Simulation summary

Mn6STe5 (No. 146), -0.8% uniaxial strain parallel to [11-20] by HISS → calculated electronic band gap 1.92 eV
ordered Cd0.75Zn0.25S0.75Se0.25 (No. 160) by r²SCAN → calculated electronic band gap 0.00 eV
Mo3S8V (No. 194) by MS-PBEl → calculated electronic band gap 0.00 eV
BiFeNbO6Sr (No. 146) by PBEsol+U → calculated electronic band gap 2.21 eV
CCl3F3Si (No. 12), +2.4% uniaxial strain parallel to [100] by HSE06+D3 → calculated electronic band gap 7.88 eV
RuTa (No. 123), +1.5% uniaxial strain parallel to [001] by SCAN → calculated electronic band gap 0.00 eV
hcp nickel (No. 194), under biaxial strain of -3% in the (10-10) plane, other dimensions fixed by LDA → calculated electronic band gap 0.00 eV; vs expt.: unstrained Ni (Fm-3m): band gap = 0 eV (a metal, no gap)
AlInN3Sc (No. 156), -1.2% uniaxial strain parallel to [0001] by LDA → calculated electronic band gap 1.17 eV